orthorhombic Zr3N2 (Immm, no. 71), no spin / r2SCAN / ρ: 6.84 g cm⁻³ / atomization energy per atom: 6.93 eV/atom / total DOS at the Fermi energy: 0.389 per eV per atom
Pt3Al (Pm-3m), no spin / r2SCAN / ρ: 17.28 g cm⁻³ / atomization energy per atom: 5.88 eV/atom / total DOS at the Fermi energy: 0.691 per eV per atom [observed: Pt3Al (phase not stated): density = 17.453 g/cm³ (X-ray)]
monoclinic Nd5Co2O12 (C2/m, no. 12) / r2SCAN / ρ: 6.49 g cm⁻³ / ΔE vs. competing phases: 8 meV/atom / total DOS at the Fermi energy: 0.26 per eV per atom
tetragonal Pd5InP (P4/mmm, no. 123) / r2SCAN / ρ: 10.37 g cm⁻³ / ΔE vs. competing phases: -65 meV/atom / atomization energy per atom: 4.36 eV/atom / total DOS at the Fermi energy: 0.15 per eV per atom
monoclinic MgVSi2O6 (C2/c, no. 15) / r²SCAN+U / ρ: 3.65 g cm⁻³ / ΔE vs. competing phases: 18 meV/atom
Mg17AgAl11 (Cm) / r2SCAN / ρ: 2.39 g cm⁻³ / ΔE vs. competing phases: 1 meV/atom / atomization energy per atom: 2.50 eV/atom / total DOS at the Fermi energy: 0.32 per eV per atom
K3BiAs6Se12 (P-3) / r2SCAN / ρ: 4.32 g cm⁻³ / ΔE vs. competing phases: -16 meV/atom / atomization energy per atom: 2.89 eV/atom
rhombohedral MgHf16Zr16N32 (R3m, no. 160), no spin / r2SCAN / ρ: 10.16 g cm⁻³ / atomization energy per atom: 7.08 eV/atom / total DOS at the Fermi energy: 0.30 per eV per atom
tetragonal CuNiMnO4 (P4122, no. 91) / r²SCAN+U / ρ: 5.67 g cm⁻³ / ΔE vs. competing phases: 42 meV/atom
cubic beryllium arsenide (Be3As2) (Ia-3, no. 206) / r²SCAN+rVV10 / ρ: 3.97 g cm⁻³ / ΔE vs. competing phases: 44 meV/atom / atomization energy per atom: 3.70 eV/atom
K2SrAu4 (R-3m) / r²SCAN+rVV10 / ρ: 6.75 g cm⁻³ / ΔE vs. competing phases: 37 meV/atom / atomization energy per atom: 3.16 eV/atom / total DOS at the Fermi energy: 0.32 per eV per atom
tetragonal Y2Ag3 (I4/mmm, no. 139) / r2SCAN / ρ: 7.45 g cm⁻³ / ΔE vs. competing phases: 18 meV/atom / atomization energy per atom: 3.67 eV/atom / total DOS at the Fermi energy: 0.63 per eV per atom